DFT results

Crystal & Case & Functional & Remark & Work function of the unfunctionalized surface [eV] \\
\hline
clean Ir(111) single-crystal surface & ordered monolayer of the phosphonic acid C11H25O4P (R-PO(OH)2 → RPO3H* + ½ H2, R = 11-hydroxyundecyl), coverage 5.24 molecules nm⁻², 1 per surface cell & optB88-vdW on rev-vdW-DF2 geometries & not checked against measurements; noisy by about 0.05 eV & 5.77 \\
clean Ta(110) single-crystal surface & ordered monolayer of the phosphonic acid C6H2F5O3P (R-PO(OH)2 → RPO3H* + ½ H2, R = pentafluorophenyl), coverage 3.72 molecules nm⁻², 2 per surface cell & optB88-vdW on rev-vdW-DF2 geometries & not checked against measurements; noisy by about 0.05 eV & 4.98 \\
clean Cu(100) single-crystal surface & ordered monolayer of the thiol C11H25NS (R-SH → RS* + ½ H2, R = 11-aminoundecyl), coverage 4.51 molecules nm⁻², 2 per surface cell & optB88-vdW on rev-vdW-DF2 geometries & not checked against measurements; noisy by about 0.05 eV & 4.85 \\
clean Ru(0001) single-crystal surface & ordered monolayer of the phosphonic acid C10H6F17O3P (R-PO(OH)2 → RPO3H* + ½ H2, R = 1H,1H,2H,2H-perfluorodecyl), coverage 3.17 molecules nm⁻², 2 per surface cell & optB88-vdW on rev-vdW-DF2 geometries & not checked against measurements; noisy by about 0.05 eV & 5.32 \\
clean Rh(111) single-crystal surface & ordered monolayer of the carboxylic acid C11H5F17O2 (R-COOH → RCOO* + ½ H2, R = 1H,1H,2H,2H-perfluorodecyl), coverage 3.22 molecules nm⁻², 2 per surface cell & optB88-vdW on rev-vdW-DF2 geometries & not checked against measurements; noisy by about 0.05 eV & 5.46 \\
clean Al(111) single-crystal surface & ordered monolayer of the phosphonic acid C6H2F5O3P (R-PO(OH)2 → RPO3H* + ½ H2, R = pentafluorophenyl), coverage 4.15 molecules nm⁻², 2 per surface cell & r2SCAN+rVV10 on rev-vdW-DF2 geometries & not checked against measurements & 4.15 \\
bare CoSi2(111), ending in a Si-Co-Si trilayer & ordered monolayer of the phosphonic acid C8H19O3P (R-PO(OH)2 → RPO3H* + ½ H2, R = octyl), coverage 4.1 molecules nm⁻², 2 per surface cell & rev-vdW-DF2 & not checked against measurements & 5.32 \\
bare Mo(110) & ordered monolayer of the carboxylic acid C7H5F9O2 (R-COOH → RCOO* + ½ H2, R = 1H,1H,2H,2H-perfluorohexyl), 2.86 molecules per nm², 1 per cell & r2SCAN+rVV10 on rev-vdW-DF2 geometries & not checked against measurements & 4.76 \\
adsorbate-free θ-phase TaN(0001) with Ta as the top layer & ordered monolayer of the amine C8H19N (R-NH2 → RNH2*, R = octyl), coverage 5.38 molecules nm⁻², 2 per surface cell & optB88-vdW on rev-vdW-DF2 geometries & not checked against measurements; noisy by about 0.05 eV & 5.27 \\
clean Ti(0001) single-crystal surface & ordered monolayer of the amine C10H6F17N (R-NH2 → RNH2*, R = 1H,1H,2H,2H-perfluorodecyl), coverage 2.25 molecules nm⁻², 1 per surface cell & rev-vdW-DF2 & not checked against measurements; r2SCAN+rVV10's magnetism here may be an artefact & 4.57 \\
clean Ag(111) single-crystal surface & ordered monolayer of the phosphonic acid C10H6F17O3P (R-PO(OH)2 → RPO3* + H2, R = 1H,1H,2H,2H-perfluorodecyl), coverage 2.32 molecules nm⁻², 1 per surface cell & optB88-vdW on rev-vdW-DF2 geometries & not checked against measurements; noisy by about 0.05 eV & 4.78 \\
clean Re(0001) single-crystal surface & ordered monolayer of the carboxylic acid C5H10O2 (R-COOH → RCOO* + ½ H2, R = butyl), coverage 4.36 molecules nm⁻², 2 per surface cell & optB88-vdW on rev-vdW-DF2 geometries & not checked against measurements; noisy by about 0.05 eV & 5.26 \\